Calculated properties

Mg2Si (P63/mmc) by r2SCAN meta-GGA → ρ 2.181 g/cm3, mean nearest-neighbor separation 2.796 Å, cell length a 3.150 Å, c-axis length 13.59 Å, ⟨d⟩ from the Si site to its 12 NNs 2.973 Å [experiment: Mg2Si (antifluorite, Fm-3m): density 2 g/cm³]
Rh2PtAl (P4/mmm, No. 123) by r2SCAN meta-GGA → ρ 12.67 g/cm3, mean nearest-neighbor separation 2.696 Å, cell length a 3.859 Å, c-axis length 3.765 Å, ⟨d⟩ from the Al site to its 12 NNs 2.707 Å
LuWO4 (Cmmm, No. 65) by DFT (PBEsol) → ρ 9.411 g/cm3, mean nearest-neighbor separation 1.988 Å, cell length a 6.723 Å, lattice constant b 6.842 Å, c-axis length 3.244 Å, ⟨d⟩ from the Lu site to its 6 NNs 2.192 Å
ordered Ti2CoAl1.5Ga1.5 (I4/mmm, No. 139) by r2SCAN meta-GGA → ρ 5.794 g/cm3, mean nearest-neighbor separation 2.616 Å, cell length a 4.002 Å, c-axis length 21.45 Å, mean separation ⟨d⟩ between aluminum and its 4 closest neighbors 2.562 Å, mean separation ⟨d⟩ between gallium and its 4 closest neighbors 2.591 Å
Sc3PdGa5 (P-62m) by r2SCAN meta-GGA → ρ 6.272 g/cm3, mean nearest-neighbor separation 2.642 Å, cell length a 6.621 Å, c-axis length 4.114 Å, ⟨d⟩ from the Pd site to its 9 NNs 2.683 Å
Ta2Nb2NiPd (P4mm, No. 99) by DFT (PBEsol) → ρ 12.43 g/cm3, mean nearest-neighbor separation 2.691 Å, mean separation ⟨d⟩ between palladium and its 14 closest neighbors 2.884 Å, mean separation ⟨d⟩ between nickel and its 14 closest neighbors 2.857 Å
strontium gallium tantalate (C2/m, No. 12) by DFT (PBEsol) → ρ 7.090 g/cm3, mean nearest-neighbor separation 2.094 Å, cell length a 9.639 Å, lattice constant b 5.566 Å, c-axis length 5.593 Å, β (conventional cell) 125.4 deg
IrRu3 (P63/mmc, No. 194) by r2SCAN meta-GGA → ρ 14.99 g/cm3, mean nearest-neighbor separation 2.655 Å, cell length a 5.435 Å, c-axis length 4.289 Å, mean separation ⟨d⟩ between ruthenium and its 12 closest neighbors 2.687 Å, mean separation ⟨d⟩ between iridium and its 12 closest neighbors 2.690 Å
Sr2AsI (R-3m, No. 166) by r2SCAN meta-GGA → ρ 4.327 g/cm3, mean nearest-neighbor separation 3.205 Å, cell length a 4.614 Å, ⟨d⟩ from the Sr site to its 3 NNs 3.085 Å
ordered GeS0.5Se1.5 (Pm, No. 6) by r²SCAN+D3(BJ) → ρ 5.181 g/cm3, mean nearest-neighbor separation 2.485 Å, cell length a 6.086 Å, lattice constant b 3.552 Å, c-axis length 6.142 Å, β (conventional cell) 90.00 deg
Y3NiAl4 (Im-3m, No. 229) by r2SCAN meta-GGA → ρ 4.257 g/cm3, mean nearest-neighbor separation 3.016 Å, cell length a 6.966 Å, mean separation ⟨d⟩ between yttrium and its 8 closest neighbors 3.016 Å, mean separation ⟨d⟩ between nickel and its 8 closest neighbors 3.016 Å
Ba3Au2Cu2As4 (P-3m1) by r2SCAN meta-GGA → ρ 7.297 g/cm3, mean nearest-neighbor separation 2.701 Å, cell length a 4.403 Å, c-axis length 16.71 Å, ⟨d⟩ from the Cu site to its 4 NNs 2.543 Å